Computed values

1. Ge5 Pb4 Si1 [Cm]: PET-OMat-S (machine-learned potential) lowest optical phonon frequency at Γ (imaginary shown as negative) 25.85 cm-1